crystal	symmetry	system	functional	result
V12Au3Ge	Pmmm	-	r2SCAN	mean Bader basin volume (V) 11.8 Å³; mean Bader basin volume (Au) 22.7 Å³; mean Bader basin volume (Ge) 19.3 Å³
Hf-Ti-Ni-Sn compound HfTiNi₂Sn₂	Pm	-	r²SCAN+SOC	valence spin splitting 0.00 meV; conduction spin splitting 0.00 meV; conduction spin splitting coefficient α 0.08 eV Å
TaMn3Rh4	P4/mmm	-	r2SCAN	mean Bader charge (Ta) 1.49 e; mean Bader charge (Mn) 0.79 e; mean Bader charge (Rh) -0.97 e
Y-Ti-Al compound YTi₂Al₅	I4/mmm	-	r2SCAN	mean Bader basin volume (Y) 15.5 Å³; mean Bader basin volume (Ti) 13.1 Å³; mean Bader basin volume (Al) 19.9 Å³
Au-In-Sn compound AuIn₃Sn	C2/m	Mössbauer hyperfine parameters of 119Sn	r2SCAN	isomer shift against CaSnO3 or SnO2 (Sn) 2.65 mm/s; quadrupole splitting (Sn) 0.51 mm/s; field gradient Vzz (Sn) -6.00 ×10²¹ V/m²; field gradient's asymmetry (Sn) 0.44
AuSe₆Br₂	P1̄	-	r²SCAN+rVV10	electron density of states mass 4.2 m_e; effective density of conduction states at 300 K 2.2e+20 per cm³; distance to the next conduction band of its spin 0.77 eV; hole mass 1.7 m_e; hole density of states mass 3.8 m_e; effective density of valence states at 300 K 1.8e+20 per cm³
C₇H₁₃N₃O₃	P2₁	-	r²SCAN+rVV10	hole mass (along a) 2.8 m_e; hole mass (along b) 5.8 m_e
Ca₅Sb₃F	I4/mcm	-	r²SCAN+rVV10	nearest neighbours (Ca–F) 2.32 Å; nearest neighbours (Ca–Sb) 3.05 Å